DFT results

At the DFT-r2SCAN level, substitutional silicon on the aluminum site paired with substitutional scandium on the aluminum site in aluminium nitride (charge +1, C1 symmetry, atom: the defect's Si, with 4 N as neighbours) shows an Einstein wavenumber ν̃_E in the stiffest direction with the remaining atoms held fixed of 573 cm^-1, an Einstein-oscillator wavenumber ν̃_E for one atom vibrating along its second-stiffest axis in an otherwise rigid lattice of 554 cm^-1 and an Einstein wavenumber along the softest principal axis (all other atoms fixed) of 532 cm^-1.

According to DFT-r2SCAN, As on Si's site next to Mg on Si's site in 4H-SiC (P63mc) (4H polytype, charge -1, C1 symmetry, atom: the defect's Mg, with 4 C as neighbours) (remark: the structure may be metastable in r2SCAN) has an Einstein wavenumber ν̃_E in the stiffest direction with the remaining atoms held fixed of 420 cm^-1, an Einstein-oscillator wavenumber ν̃_E for one atom vibrating along its second-stiffest axis in an otherwise rigid lattice of 408 cm^-1 and an Einstein wavenumber along the softest principal axis (all other atoms fixed) of 391 cm^-1.

At the DFT-r2SCAN level, substitutional yttrium on the zirconium site paired with substitutional carbon on the oxygen site in monoclinic zirconium(IV) oxide (P21/c) (charge -1, at a 4-fold site of O, C1 symmetry, atom: the defect's C, with 1 O, 3 Zr and 1 Y as neighbours) shows an Einstein wavenumber ν̃_E in the stiffest direction with the remaining atoms held fixed of 776 cm^-1, an Einstein-oscillator wavenumber ν̃_E for one atom vibrating along its second-stiffest axis in an otherwise rigid lattice of 631 cm^-1 and an Einstein wavenumber along the softest principal axis (all other atoms fixed) of 531 cm^-1.

According to DFT-r2SCAN, a fluorine interstitial paired with a fluorine interstitial in gallium mononitride (charge -2, Cs symmetry, atom: the other of the defect's two F, with 3 Ga as neighbours) has an Einstein wavenumber ν̃_E in the stiffest direction with the remaining atoms held fixed of 504 cm^-1, an Einstein-oscillator wavenumber ν̃_E for one atom vibrating along its second-stiffest axis in an otherwise rigid lattice of 370 cm^-1 and an Einstein wavenumber along the softest principal axis (all other atoms fixed) of 310 cm^-1.